Computed values

Ag2CdGeSe2Te2 [C2], -0.5% uniaxial strain along [010]
functional: PET-MAD-S 1.6 (machine-learned potential)
remark: without LO-TO splitting
top zone-centre optical mode: 246 cm⁻¹

orthorhombic Hf3VC4 [Pmmm, #47]
functional: PET-OMat-S (machine-learned potential)
ΔEf: -0.79 eV per atom

NbCoSi [F-43m], +3% uniaxial strain along [111]
functional: hybrid DFT (HSE06)
calculated minimum direct energy gap: 1.751 eV

stannite Cu2CdGeTe4, -0.8% [001] uniaxial strain
functional: GW (G0W0 from HSE06)
calculated VBM–CBM gap: 0.58 eV

cubic Cs2SrCdCl6 [Fm-3m, #225]
functional: DFT-PBEsol
isotropic shear modulus μ (Hill approximation): 11.68 GPa
modulus of elasticity (Hill average): 30.86 GPa
elastic constant C11: 56.80 GPa
elastic constant C12: 14.64 GPa
elastic constant C44: 7.70 GPa

monoclinic Sr5SeS3Te [Cm, #8]
functional: DFT-PBEsol
mean atomic volume: 29.1 A^3/atom

rhombohedral HfZrSbP [R3m, #160]
functional: DFT (r2SCAN)
mean atomic volume: 20.9 A^3/atom

LaRhNiGa2 [I-4m2]
functional: DFT (r2SCAN)
mean atomic volume: 18.2 A^3/atom

rhombohedral Mg2Cd3S3Se2 [R3m, #160], biaxially strained by +3% in the (0001) plane, cell otherwise fixed
functional: DFT-PBEsol
calculated minimum direct energy gap: 0.898 eV

VAu4 [I4/mmm], -1.5% biaxial strain in the (001) plane
functional: HSE03
N(E) within ~0.2 eV of EF: 0.488 states/eV per atom
strain energy: 2.874 meV atom⁻¹
average in-plane stress (σxx + σyy)/2 (tensile > 0): -1.949 GPa

monoclinic Pt3CdAg [P2/m, #10]
functional: DFT (r2SCAN)
mean atomic volume: 16.2 A^3/atom

monoclinic OsRuFe2P8 [C2/m, #12], -1% [001] uniaxial strain
functional: SevenNet-0+D3(BJ) (machine-learned potential)
mean atomic volume: 13.3 A^3/atom